- Ti2BAs [#63], on the lattice of Zr2BAs: DFT-r2SCAN mean nearest-neighbour distance 2.401 Å, average distance from the Ti site to its first coordination shell 2.630 Å
- V2Ta2NiCo6 [#156]: DFT-r2SCAN theoretical density 10.80 g/cc, mean nearest-neighbour distance 2.366 Å, length of lattice vector a 3.976 Å, unit-cell parameter c 9.840 Å, average distance from the V site to its first coordination shell 2.488 Å
- ScAlO3 [P21/m]: DFT-HSE06 formation enthalpy -3.44 eV per atom
- Ca2Ti2SnO8 [C2/m], +3% uniaxial strain along [001]: r2SCAN+D3(BJ)-ATM computed min. direct gap 3.503 eV
- Mo2SSeTe2 [#156]: r2SCAN+D3(BJ) computed min. direct gap 1.054 eV
- CrMo7 [P4/mmm]: PET-OMat-S (machine-learned potential) atomic volume 15.3 Å3/atom
- Al4Nb2Lu [#139]: PBEsol+U DOS within ~0.2 eV of EF 0.490 states/eV per atom
- CoFeB2 [#38]: PBEsol+DMFT largest local d moment surviving at long times in the paramagnet 0.524 Bohr magnetons, largest instantaneous d-shell moment m_inst 1.763 Bohr magnetons, quasiparticle mass enhancement factor m*/mb 1.728